With rev-vdW-DF2, we obtain for an ordered monolayer of the amine C8H19N (R-NH2 → RNH2*, R = octyl) on unmodified aluminum (111) (4.15 molecules per nm², 2 per cell) a number of gauche torsions along the tails, Ng of 0 per cell, a ⟨N_bonds⟩ (molecule–surface) of 1 per molecule and an avg. bond length, adsorbate N to substrate Al of 2.15 Å.